DFT results

At the DFT-r2SCAN level, Co2Al4O9 (space group P-3c1) (temperature: 300) shows a c-axis κ_lat at 300 K from first-principles Boltzmann transport (r²SCAN) of 27.97 W m⁻¹ K⁻¹.